Simulation summary

At the r²SCAN level, TaMo7 in Immm, no. 71 shows an enthalpy of formation of -0.1 eV per atom. At the r²SCAN level, CaLaNiFeO6 in Pc, no. 7 shows an enthalpy of formation of -2.4 eV per atom.